DFT results

wurtzite AlN in P63mc, vacancy of N, charge -2, spin 1/2, about Cs symmetry, nucleus: N with 4 Al at 1.86 to 1.95 Å, 3.51 Å from the atom with the most spin, mean of 2 alike
functional: r2SCAN on HSE06 geometries
remark: in a test radical the isotropic part was over 25% off the all-electron value
isotropic part of the nitrogen-14 hyperfine tensor: 28.9 MHz
¹⁴N anisotropic hyperfine constant b (A∥ = a + 2b): 2.44 MHz

wurtzite GaN, zinc-for-gallium substitution, charge 0, spin 1/2, about Cs symmetry, nucleus: N with 3 Ga at 1.91 to 1.93 Å and 1 Zn at 1.99 Å, 3.32 Å from the atom with the most spin, mean of 2 alike
functional: HSE
isotropic part of the nitrogen-14 hyperfine tensor: 2.20 MHz
¹⁴N anisotropic hyperfine constant b (A∥ = a + 2b): 3.28 MHz
e²Qq/h (¹⁴N): -0.79 MHz
electric field gradient asymmetry parameter: 0.78
Voronoi spin population of the atom: 0.060 electrons
spin-up minus spin-down s occupation in the atom's PAW sphere: 0.002 electrons

beta-Si₃N₄, germanium-vacancy pair (Ge_{Si}–V_{Si}), charge -1, spin 1/2, about C1 symmetry, nucleus: N with 3 Si at 1.74 to 1.75 Å, 2.6 Å from the atom with the most spin
functional: DD-PBE0 on HSE06 geometries
isotropic part of the nitrogen-14 hyperfine tensor: 11.3 MHz
¹⁴N anisotropic hyperfine constant b (A∥ = a + 2b): 5.15 MHz
e²Qq/h (¹⁴N): -1.93 MHz
Voronoi spin population of the atom: 0.090 electrons

sinoite (Si₂N₂O), iron-for-silicon substitution, charge -1, spin 5/2, about C1 symmetry, nucleus: N with 2 Si at 1.67 to 1.68 Å and 1 Fe at 1.89 Å, 1.89 Å from the atom with the most spin
functional: r2SCAN on HSE06 geometries
remark: in a test radical the isotropic part was over 25% off the all-electron value
isotropic part of the nitrogen-14 hyperfine tensor: 5.32 MHz
¹⁴N anisotropic hyperfine constant b (A∥ = a + 2b): -0.90 MHz

monoclinic HfO₂, carbon-nitrogen pair (C_{O}–N_{O}), charge 0, spin 1/2, on the O site with 4 Hf at a mean 2.20 Å and the O site with 3 Hf at a mean 2.08 Å, about C1 symmetry, nucleus: N with 1 C at 1.46 Å and 4 Hf at 2.09 to 2.55 Å, part of the defect, 1.46 Å from the atom with the most spin
functional: DD-PBE0 on HSE06 geometries
remark: this charge is never the stable one
isotropic part of the nitrogen-14 hyperfine tensor: 2.81 MHz
¹⁴N anisotropic hyperfine constant b (A∥ = a + 2b): 7.71 MHz
e²Qq/h (¹⁴N): 2.67 MHz
Voronoi spin population of the atom: 0.156 electrons

4H-SiC in #186, fluorine-nitrogen pair (F_{C}–N_{C}), 4H polytype, charge +1, spin 1/2, on the hexagonal site of C and the quasi-cubic site of C, about C1 symmetry, nucleus: N with 4 Si at 1.83 to 1.94 Å, part of the defect, 3.95 Å from the atom with the most spin
functional: DD-PBE0 on HSE06 geometries
remark: this charge is never the stable one
isotropic part of the nitrogen-14 hyperfine tensor: 0.10 MHz
¹⁴N anisotropic hyperfine constant b (A∥ = a + 2b): 0.10 MHz
e²Qq/h (¹⁴N): -1.08 MHz
Voronoi spin population of the atom: 0.002 electrons

rutile SnO₂ in #136, nitrogen-hydrogen pair (N_{O}–Hᵢ), charge +1, spin 1/2, about Cs symmetry, nucleus: N with 3 Sn at 2.10 to 2.13 Å, part of the defect and with the most spin
functional: DD-PBE0 on HSE06 geometries
remark: a lower, rearranged state exists
isotropic part of the nitrogen-14 hyperfine tensor: 31.6 MHz
¹⁴N anisotropic hyperfine constant b (A∥ = a + 2b): 41.7 MHz
e²Qq/h (¹⁴N): 4.13 MHz
Voronoi spin population of the atom: 0.936 electrons

B4 ZnO, nitrogen-nitrogen pair (N_{O}–N_{O}), charge +1, spin 1/2, about C1 symmetry, nucleus: N with 1 N at 1.18 Å and 2 Zn at 2.10 to 2.11 Å, part of the defect, 1.18 Å from the atom with the most spin
functional: HSE
remark: this charge is never the stable one
isotropic part of the nitrogen-14 hyperfine tensor: 5.46 MHz
¹⁴N anisotropic hyperfine constant b (A∥ = a + 2b): 21.2 MHz
e²Qq/h (¹⁴N): 4.97 MHz
electric field gradient asymmetry parameter: 0.06
Voronoi spin population of the atom: 0.352 electrons
spin-up minus spin-down s occupation in the atom's PAW sphere: 0.006 electrons